Calculated properties

Li2FeBr4 (Cmmm) by r2SCAN → max. atomic moment 3.57 μB, J_s 0.00 T
orthorhombic FePdPt2O6 (iron palladium platinum oxide) (Cmmm, orthorhombic) by r2SCAN+U → formation enthalpy -0.9 eV atom⁻¹
rhombohedral GdAgS2 (gadolinium silver sulfide) (R-3m, rhombohedral) by r2SCAN+rVV10 → total magnetic moment per atom 0.0 Bohr magnetons per atom
hexagonal YNaB2C6 (P-6m2, hexagonal) by r2SCAN → cell volume per atom 11 Å³ per atom